Computed values

Formula & Method & Remark & ΔE$_{seg}$ (reference: most stable solute site in bulk Cu, negative = segregation favored) [eV] \\
\hline
diffusion of titanium along the Σ3 (112)[1$\bar{1}$0] symmetrical tilt grain boundary in face-centered cubic copper & r2SCAN & this method missed its lab check & -0.19 \\